Task: estimate the HSE06@PBE result for the (100) surface of hafnium germanate (I-4m2, No. 119) (5.7 Å thin film).
Answer: calculated Eg (direct) 4.436 eV

Q: What does r²SCAN+rVV10 give for the (100) surface of Te5Se (C2) (5.9 Å film) (remark: doubtful: the cell's symmetry or starting geometry may have kept it from a lower structure)?
A: The calculated Eg (direct) is 0.807 eV.